Calculated properties

When hexagonal TiNiGa (space group P-62m) is calculated with GGA-PBE, the net magnetic moment is 0.00 μB per atom.
We ran GGA-PBE on cubic Ni5Pt4Al7 (space group P-43m) and found that its net magnetic moment is 0.00 μB per atom.